1. In/La co-doped zinc-blende AlN (12.5% In and 12.5% La, as fractions of cation sites), stress-free, one quasi-random Al36In6La6N48 cell: r²SCAN+rVV10 (remark: not checked against measurements) energy relative to the wurtzite phase 49.4 meV per formula unit
2. planar-constrained hexagonal h-AlN with 8.33% of the cations replaced by Mg and 4.17% by V, stress-free, one quasi-random Al42Mg4V2N48 cell: HSE06 on r²SCAN+rVV10 geometries (remark: not checked against measurements) energy relative to the wurtzite phase 168.9 meV per formula unit